Calculated properties

formula, case, method, remark, energy at the top of the minimum-energy path relative to the unreacted neutral site and isolated NH3 [eV]
"V_O near the SiO2/Si(001) interface, model 3", "0.9 Å into the Si from interface 1, total charge 0, reaction: among the atoms of Si-Si + NH3, a step that breaks N-H and forms Si-H", HISS, one path at one site in one model; a more direct path may be much lower; not checked against measurements, 0.27